DFT results

* an O vacancy in amorphous InGaZnO4 of low density (5.53 g/cm³), 168-atom sample no. 3, Fermi level at the conduction band minimum, against ½O2: HSE06 (relaxed in HSE06) (remark: a learned potential made the glass; not checked against measurements) lowest defect formation energy over all sites, charge state +2 2.57 eV, lowest defect formation energy over all sites, charge state 0 2.59 eV